DFT results

r²SCAN gives neutral v_Ge (next to 3 Ge and 1 Si) in ordered Ge2.5Si0.5C (P3m1) (cell size N_atoms = 32) an electronic DOS in a window of about ±0.4 eV centered on the Fermi energy of 0.140 states/eV per atom.

LDA gives NiAs-type MgTe (P63/mmc) a calculated VBM–CBM gap of 0.74 eV. When MgTe (phase not stated) is measured, the band gap is 3.49 eV.

GGA-PBEsol predicts that the (11-20) surface of anti-CdCl2-type Cs2O (R-3m) (8.2 Å film) has an ionization potential of 2.12 eV.

GGA-PBE predicts that the (10-10) surface of NiFe (R-3m) (3.6 Å film) has an electronic DOS in a window of about ±0.2 eV centered on the Fermi energy of 1.213 states/eV per atom, a spin polarisation in the vicinity of the Fermi level of -71.60 % and a largest local spin magnetic moment μ_spin of 2.888 μB.

HSE06@PBE gives the ordered In0.5Al0.5P (11-20) surface (P3m1) (6.0 Å thick film) a CBM depth below vacuum of 4.20 eV.

HSEsol gives Mn_Si in zinc-blende Si0.5Ge0.5 (1 out of 16) a calculated gap between the highest occupied and lowest unoccupied levels of 0.000 eV, a total spin moment m_s of the cell of 3 μB and a largest local spin magnetic moment μ_spin of 3.994 μB.

r²SCAN predicts that TlAlPAs (P3m1) has an a of 4.106 Å, a c of 6.842 Å, a crystal density of 5.606 g/cm³, a mean nearest-neighbour distance of 2.494 Å and a smallest interatomic separation of 2.452 Å.

r²SCAN predicts that Sb_Sn in SnSi5Ge6 (C2) (1 out of 4) has a ΔE_sub of 0.74 eV.